Compound & Symmetry & System & Functional & Calculated band gap E$_g$ [eV] & measured \\
\hline
Nb$_2$O$_5$ & Pmmn & - & r²SCAN+rVV10 & 2.71 & Nb2O5 (amorphous): band gap 3.4 eV \\
cubic perovskite CsGeBr$_3$ & - & - & HSE06@PBE & 1.00 & - \\
Pt$_3$IrGe$_2$Si$_2$ & Pm & -1.5% (010) biaxial strain & DFT-PBEsol & 0.00 & - \\
ordered Cs$_{0.75}$Rb$_{0.25}$Cl & Cmmm & +1% (001) biaxial strain & RPBE & 5.14 & - \\
S & P3$_1$21 & - & PBEsol0 & 3.42 & S (Fddd): band gap 2.5 eV \\
Ti$_3$CN$_2$ & Fmmm & - & rSCAN & 0.00 & - \\
Bi$_4$Sb$_2$Te$_9$ & - & sheet, biaxial strain ε$_∥$ = -1% & DFT-PBEsol & 0.86 & - \\
HfTi$_5$C$_3$N$_3$ & Cm & - & AM05 & 0.00 & - \\
CsRbBi2F8 & P2/m & -1% biaxial strain in the (010) plane & DFT (LDA) & 4.41 & - \\
BaPbSn2O6 & Amm2 & -4.5% biaxial strain in the (100) plane, other dimensions held & HSE06@PBE & 3.63 & - \\
Li$_4$TaBiNb$_2$O$_{12}$ & R3 & uniaxial strain ε = +3% along [0001] & optB88-vdW & 1.78 & - \\
LiBiO$_3$ & R-3 & - & r²SCAN0 & 3.62 & LiBiO3 (Pccn): optical gap 1.8 eV (diffuse reflectance) \\
ordered Mg$_{0.5}$Zn$_{0.5}$O & P3m1 & biaxially strained by +3.6% in the (0001) plane, cell otherwise fixed & GW (G0W0 from PBE) & 3.04 & Mg0.5Zn0.5O (alloy): band gap 4.5 eV (film, metastable solid solution) \\
thenardite (Na$_2$SO$_4$) & Fddd & +3% (001) biaxial strain & DFT-r2SCAN & 5.62 & - \\
TaSi3C4 & P3m1 & -1.5% uniaxial strain along [11-20] & GFN1-xTB (tight binding) & 0.00 & - \\
HfWTe$_8$ & P422 & -1.5% (001) biaxial strain & revPBE & 0.00 & - \\
Mg4SSeTe2 & Pm, #6 & at 1.5 GPa & GW (G0W0 from PBE) & 3.11 & - \\
Sc$_2$BiO$_4$I & P4/mmm & - & DFT-HSE06 & 3.35 & - \\
Sr$_2$ZrRuO$_6$ & C2/m & uniaxial strain ε = +3% along [100] & DFT-PBE & 0.00 & - \\
cubic Na2InScF6 (sodium indium scandium fluoride) & Fm-3m & - & vdW-DF-C09 & 2.58 & - \\
Bi$_3$AlO$_6$ & R3 & - & PBE0@PBE & 4.18 & - \\
Ga$_2$TiO$_5$ & C2/c & uniaxial strain ε = -0.8% along [010] & revTPSS & 2.49 & - \\
gamma-Si3N4 & Fd-3m & - & HSE06@PBE & 4.75 & band gap 5.05 eV (γ, spinel, direct) \\
TaW$_3$S$_7$Se & P3m1 & +3% shear, axes [1-100] and [0001] & GFN1-xTB (tight binding) & 0.00 & - \\
W$_2$MoO$_9$ & P4/mmm & - & DFT-PBEsol & 0.00 & - \\
ordered W$_{0.5}$Mo$_{0.5}$N & P-3m1 & +3% (11-20) biaxial strain & DFT-r2SCAN & 0.00 & - \\
ordered AlAs$_{0.875}$Sb$_{0.125}$ & Pm & - & DFT-PBEsol & 1.17 & - \\
InS & P63/mmc & - & PBEsol+D3(BJ) & 0.68 & InS (β, orthorhombic, Pnnm): band gap 2.07 eV (indirect) \\
Zr2GeSiO8 & I-4 & -1% biaxial strain in the (001) plane & DFT-PBE & 3.99 & - \\
greenockite (CdS) & - & uniaxially strained by +2% along [11-20], zero transverse strain & HSE06@PBE & 2.06 & unstrained CdS (hexagonal, P63mc): band gap 2.42 eV \\
PbHfH$_6$ & C2/m & - & DFT (LDA) & 0.00 & - \\
PdPtF$_6$ & R-3 & - & r²SCAN+rVV10 & 0.00 & - \\